First-principles data

[r²SCAN+rVV10] TiPtS4 [P-3m1], neutral S vacancy (site 1 of 4), 36-atom cell, from the pure elements: defect formation energy = 2.43 eV
[HSE] La5CSe4 [I4], neutral interstitial La, 40-atom cell, from the pure elements (remark: doubtful: it includes the strain energy of another functional's geometry): defect formation energy = 3.16 eV
[r²SCAN] IrRh2Ni5 [I4/mmm], neutral Rh-on-Ir antisite, 32-atom cell, from the pure elements: defect formation energy = 0.00 eV
[LDA] In3Al4As4Sb3 [P1], neutral Sb-on-In antisite (next to 4 Sb), 42-atom cell, from the pure elements (remark: doubtful: it includes the strain energy of another functional's geometry): defect formation energy = 1.38 eV
[PET-OMat-S (machine-learned potential)] GeSi7C7Sn [Cm], neutral Si-on-C antisite (site 2 of 7), 48-atom cell, from the pure elements: defect formation energy = 2.80 eV
[GGA-PBEsol] ordered Hf0.25Ti0.75Ge [Pmmm], neutral Ti vacancy (next to 8 Ge and 4 Ti), 32-atom cell, from the pure elements: defect formation energy = 2.09 eV
[MACE-MPA-0 (machine-learned potential)] Y4Bi3 [I-43d], neutral Y-on-Bi antisite, 28-atom cell, Y-rich: defect formation energy = 1.65 eV
[r²SCAN+D3(BJ)] BeZnSe2 [P-4m2], neutral Zn vacancy, 32-atom cell, from the pure elements: defect formation energy = 3.58 eV
[GGA-PBEsol] Zr2Ir3In2 [R-3m], neutral Zr vacancy, 28-atom cell, from the pure elements: defect formation energy = 4.16 eV
[GGA-PBEsol] GaAl3N3Sb, neutral Al vacancy (site 3 of 3) in a sheet, 32-atom cell, from the pure elements: defect formation energy = 7.41 eV
[SOGGA] YPd2Zn4 [P42/mnm], neutral Pd vacancy, 28-atom cell, from the pure elements (remark: doubtful: it includes the strain energy of another functional's geometry): defect formation energy = 1.87 eV
[vdW-DF-cx] Nb3Te2 [I4/mmm], neutral Nb-on-Te antisite, 25-atom cell, Te-rich (remark: doubtful: it includes the strain energy of another functional's geometry): defect formation energy = 3.14 eV
[GGA-PBEsol] Ga6PAs5 [P-4m2], neutral P-on-As antisite (site 2 of 3), 24-atom cell, from the pure elements: defect formation energy = -0.14 eV
[r²SCAN] ordered PbSnSe0.75Te1.25 [Cm], neutral Pb vacancy (site 1 of 3), 32-atom cell, from the pure elements: defect formation energy = 1.49 eV
[GGA-PBEsol] La2Pd3CuAl4 [P-4m2], neutral Al-on-Pd antisite (4-fold site), 30-atom cell, from the pure elements: defect formation energy = 0.90 eV
[r²SCAN+D3(BJ)-ATM] In3Al3P2Sb4 [P1], neutral Al-on-In antisite (next to 4 Sb), 24-atom cell, from the pure elements: defect formation energy = -0.34 eV
[HSE] ordered W0.25Mo0.75S0.5Te1.5 [Imm2], neutral interstitial W, 24-atom cell, from the pure elements (remark: doubtful: it includes the strain energy of another functional's geometry): defect formation energy = 4.29 eV
[GGA-PBEsol] VSe2, neutral V vacancy in a sheet, 36-atom cell, V-rich: defect formation energy = 3.76 eV
[mBEEF] In3AsSb2 [P1], neutral In vacancy (next to 1 As, 2 In and 3 Sb), 36-atom cell, from the pure elements (remark: doubtful: it includes the strain energy of another functional's geometry): defect formation energy = 0.34 eV
[HSE] Y6CSe5 [C2/m], neutral interstitial C, 36-atom cell, from the pure elements (remark: doubtful: it includes the strain energy of another functional's geometry): defect formation energy = -0.55 eV
[r²SCAN] Zr2CuAs4 [P-4m2], neutral Zr-on-Cu antisite, 28-atom cell, from the pure elements (remark: doubtful): defect formation energy = 0.59 eV
[PET-MAD-S 1.6 (machine-learned potential)] Ti4NbAl11 [P4mm], neutral Ti vacancy (site 4 of 4), 64-atom cell, from the pure elements: defect formation energy = 1.49 eV
[r²SCAN+D3(BJ)] Pt4S4Se3Te [Pm], neutral S vacancy (site 3 of 4), 24-atom cell, from the pure elements: defect formation energy = 2.16 eV
[rev-vdW-DF2] TeAs2 [P-3m1], neutral Te vacancy (3-fold site), 63-atom cell, Te-rich (remark: doubtful: it includes the strain energy of another functional's geometry): defect formation energy = 1.50 eV